Calculated properties

With GGA-PBEsol, we obtain for HgZn3S3Te [Cm] (-0.75% uniaxial strain along [001]) a longest center-to-vertex distance in the S coordination polyhedron of 2.544 Å and a mean ε_trans of 0.225 %. Calculations on CdI2-type MgI2 [P-3m1] (+2.25% shear strain between [1-100] and [11-20]) with PBE+D3(BJ)+SOC yield a strain energy per atom of 0.960 meV atom⁻¹ and a shear component of the stress tensor of 0.425 GPa. With PET-OMat-S (machine-learned potential), we obtain for Pt2Ni2GeSi3 [Pm, monoclinic] (-2.4% equibiaxial strain in (010)) a mean atomic volume of 14.0 A^3/atom. Calculations on thiospinel CuCo2S4 (+1.6% equibiaxial strain in (001)) with GGA-PBE yield an average DOS within approximately ±0.4 eV of the Fermi level of 0.500 states/eV per atom, a strain energy per atom of 4.335 meV atom⁻¹ and a mean in-plane stress σ∥ (positive = tensile) of 2.811 GPa. Calculations on FePtPd6 [P4/mmm] (on the lattice of FePtNi6) with LAK yield a calculated E_gap of 0.00 eV. Calculations on VTi3Si2Ge2 [Pm, monoclinic] (lattice fixed to that of HfTi3Si2Ge2) with GGA-PBE yield an average DOS within approximately ±0.2 eV of the Fermi level of 0.595 states/eV per atom. With GGA-PBE, we obtain for BaPbTi2O6 [Amm2, orthorhombic] (-0.75% equibiaxial strain in (001)) (remark: doubtful) a mh* (harmonic average over directions) of 1.458 m₀. Calculations on Mg2ZnO3 [Immm, orthorhombic] (+2% (010) biaxial strain, out-of-plane dimension fixed) with GLLB-SC yield a calculated E_gap of 4.64 eV.